Computed values

zinc blende gallium monoarsenide [F-43m], F-for-As substitution (FAs), charge +2, atom: As with 4 Ga at 2.39 to 2.49 Å, 4.7 Å from the defect by r²SCAN ΔSCF (remark: such values missed their lab check; one k-point can split like atoms by about 0.3 eV) → core-level As 3d binding-energy shift (relative to the perfect crystal) 0.57 eV, initial-state part of the As 3d shift (relative to the perfect crystal) 0.58 eV, final-state (screening) part of the As 3d shift (relative to the perfect crystal) -0.01 eV